Calculations on the gas-phase dissociative ionization e⁻ + SnFBr2 → SnFBr + Br⁺ + 2 e⁻ with PBE0-D3(BJ)//ωB97X-D3(BJ) (remark: not checked against measurements) yield a thermodynamic threshold (T = 0 K) of 13.15 eV.

Calculations on the gas-phase dissociative electron attachment e⁻ + Si(iBu)Cl3 → SiCl3 + iBu⁻ with B2GP-PLYP-D3(BJ)//ωB97X-D3(BJ) (remark: not checked against measurements) yield a thermodynamic threshold (T = 0 K) of 3.85 eV.

Calculations on the gas-phase ion-pair formation e⁻ + MoO2Cl(NH2) → MoO2Cl⁻ + NH2⁺ + e⁻ with CCSD(T)//ωB97X-D3(BJ) (remark: not checked against measurements; some of this molecule's thresholds have a large triples correction; a ground state's spin is unsure) yield a thermodynamic threshold (T = 0 K) of 12.65 eV.

Calculations on the electron-attachment-induced fragmentation of vapor-phase MoBr2(CO) into MoBr(CO)⁻ and neutral Br with ωB97M-V//ωB97X-D3(BJ) (remark: not checked against measurements) yield a thermodynamic threshold (T = 0 K) of 1.56 eV.

With r²SCAN-D4//ωB97X-D3(BJ), we obtain for the electron-attachment-induced fragmentation of vapor-phase SiH(NH2)3 into Si(NH2)3⁻ and neutral H (remark: not checked against measurements) a thermodynamic threshold (T = 0 K) of 3.27 eV.

Calculations on dissociative ionization of gaseous C2H5Br into C2H5 + Br⁺ + 2 e⁻ by electron impact (parent molecule: bromoethane) with PBE0-D3(BJ)//ωB97X-D3(BJ) yield a thermodynamic threshold (T = 0 K) of 14.68 eV.

With PBE0-D3(BJ)//ωB97X-D3(BJ), we obtain for the gas-phase dissociative electron attachment e⁻ + Al(OEt) → Al + OEt⁻ (remark: not checked against measurements) a thermodynamic threshold (T = 0 K) of 3.30 eV.

With B2GP-PLYP-D3(BJ)//ωB97X-D3(BJ), we obtain for the gas-phase dissociative electron attachment e⁻ + SiH2ClBr → SiH2Cl⁻ + Br (remark: not checked against measurements) a thermodynamic threshold (T = 0 K) of 2.19 eV.

Calculations on the gas-phase dissociative electron attachment e⁻ + GeH(OH) → GeH⁻ + OH with PBE0-D3(BJ)//ωB97X-D3(BJ) (remark: not checked against measurements) yield a thermodynamic threshold (T = 0 K) of 2.94 eV.

With B2GP-PLYP-D3(BJ)//ωB97X-D3(BJ), we obtain for the gas-phase dissociative electron attachment e⁻ + Ir(EtCp)(C2H4)2 → Ir(C2H4)2⁻ + EtCp (remark: not checked against measurements) a thermodynamic threshold (T = 0 K) of 3.17 eV.

With PBE0-D3(BJ)//ωB97X-D3(BJ), we obtain for the gas-phase dissociative ionization e⁻ + n-C3F7OCF=CF2 → CF2CFOCF2CF2 + CF3⁺ + 2 e⁻ (parent molecule: perfluoro(propyl vinyl ether)) a thermodynamic threshold (T = 0 K) of 12.74 eV.

Calculations on the gas-phase ion-pair formation e⁻ + c-C4H7F → C4H6F⁺ (SMILES F[C]1CCC1) + H⁻ + e⁻ (parent molecule: fluorocyclobutane) with PBE0-D3(BJ)//ωB97X-D3(BJ) (remark: not checked against measurements) yield a thermodynamic threshold (T = 0 K) of 10.55 eV.